Simulation summary

When the (110) TiTaRe2 surface (Fm-3m, No. 225) (6.7 Å film) is calculated with DFT-PBE, the E_surf is 3.11 J/m^2. We ran DFT-PBE on the (11-20) surface of LaErO3 (P3m1) (3.8 Å film) and found that its E_surf is 0.85 J/m^2. We ran MACE-MPA-0 (machine-learned potential) on the (0001) surface of BaSn3 (P63/mmc) (10.8 Å film) and found that its E_surf is 0.32 J/m^2. When the (10-10) surface of BaZnO2 (P3121) (6.8 Å film) is calculated with rigid-ion Morse (force field), the E_surf is 1.13 J/m^2. When the (11-20) HfWN2 surface (P-6m2, No. 187) (5.8 Å film) is calculated with DFT-PBEsol (remark: doubtful: it includes the strain energy of another functional's geometry), the E_surf is 2.84 J/m^2. We ran PET-OMat-S (machine-learned potential) on the (10-10) NiAs-type MnSb surface (P6_3/mmc, No. 194) (14.2 Å film) and found that its E_surf is 0.78 J/m^2. We ran DFT (LDA) on the (100) surface of WGeSi (I4mm) (6.6 Å film) (remark: doubtful: it includes the strain energy of another functional's geometry) and found that its E_surf is 2.67 J/m^2. When the (010) surface of Ge5SSeTe3 (Cm) (4.1 Å film) is calculated with DFT (LDA) (remark: doubtful: it includes the strain energy of another functional's geometry), the E_surf is 0.37 J/m^2. When the (11-20) Li2TaNbO6 surface (R-3, No. 148) (7.7 Å film) is calculated with MACE-MPA-0+D3(BJ) (machine-learned potential), the E_surf is 1.39 J/m^2. We ran DFT-r2SCAN on the (100) ScPdZn surface (Cmcm, No. 63) (4.3 Å film) and found that its E_surf is 1.52 J/m^2. When the (100) K5Cl3Br2 surface (Immm, No. 71) (4.5 Å film) is calculated with DFT-PBE (remark: doubtful: it includes the strain energy of another functional's geometry), the E_surf is 0.24 J/m^2. When the (010) GaAl2As2P surface (Cm, No. 8) (6.0 Å film) is calculated with MS2 (remark: doubtful: it includes the strain energy of another functional's geometry), the E_surf is 0.94 J/m^2. When the (001) orthorhombic NiGe surface (Pnma, No. 62) (5.7 Å film) is calculated with DFT-PBE (remark: doubtful: it includes the strain energy of another functional's geometry), the E_surf is 1.34 J/m^2. When the (11-20) RhCo surface (P-6m2, No. 187) (8.0 Å film) is calculated with DFT-PBE, the E_surf is 2.30 J/m^2. We ran DFT-PBEsol on the (001) CrFeAs surface (P4/nmm, No. 129) (11.7 Å film) (remark: doubtful) and found that its E_surf is 1.18 J/m^2. When the (11-20) CuPt-type InGaAs2 surface (4.2 Å film) is calculated with PET-OMat-S (machine-learned potential), the E_surf is 0.38 J/m^2. We ran DFT-r2SCAN on the (11-20) AgTaO3 surface (R-3c, No. 167) (8.2 Å film) (remark: doubtful: it includes the strain energy of another functional's geometry) and found that its E_surf is 1.21 J/m^2. We ran DFT-r2SCAN on the (100) PtCu2 surface (I4/mmm, No. 139) (6.9 Å film) and found that its E_surf is 1.95 J/m^2. We ran MACE-MPA-0 (machine-learned potential) on the (11-20) Al4P3As surface (R3m, No. 160) (7.9 Å film) and found that its E_surf is 0.76 J/m^2. We ran PBE+SOC on the (100) PbSn surface (Pmma, No. 51) (9.5 Å film) (remark: doubtful: it includes the strain energy of another functional's geometry) and found that its E_surf is 0.43 J/m^2. When the (110) CaCl2 surface (Fm-3m, No. 225) (9.4 Å film) is calculated with DFT-PBEsol, the E_surf is 0.27 J/m^2. When the (001) CuAl4 surface (C2/m, No. 12) (5.9 Å film) is calculated with MACE-MPA-0 (machine-learned potential), the E_surf is 0.84 J/m^2. We ran DFT-PBE on the (11-20) surface of 2H-ScCuO2 (P63/mmc) (4.8 Å film) (remark: doubtful: it includes the strain energy of another functional's geometry) and found that its E_surf is 1.10 J/m^2. When the (11-20) InGaNAs surface (P3m1, No. 156) (7.5 Å film) is calculated with r2SCAN+rVV10 (remark: doubtful: it includes the strain energy of another functional's geometry), the E_surf is 0.72 J/m^2.